[r²SCAN] rocksalt nickelous oxide: calculated density = 6.88 g/cc, energy relative to the most stable decomposition products = -60 meV per atom, cohesion energy = 4.91 eV per atom; vs lab value: density = 6.81 g/cm³, cohesive energy = 219 kcal/mol
[r²SCAN] rhombohedral LaThN₂ (space group R-3m): calculated density = 9.24 g/cc, energy relative to the most stable decomposition products = -12 meV per atom, cohesion energy = 6.56 eV per atom, density of states at the Fermi level = 0.33 per eV per atom